Calculated properties

Task: estimate the PBEsol result for ZrAg2In4 (space group P4/mmm).
Answer: density of states within about 0.2 eV of the Fermi level 0.317 states/eV per atom, shear modulus (Hill average) 39.40 GPa, Young's modulus (Hill average) 102.2 GPa, elastic constant C11 140.3 GPa, elastic constant C12 39.23 GPa and elastic constant C13 65.41 GPa

Task: estimate the HSEsol+SOC result for Sc2IrAg (space group P4/mmm).
Answer: density of states within about 0.2 eV of the Fermi level 0.407 states/eV per atom and mean Fermi velocity 5.018 10⁵ m/s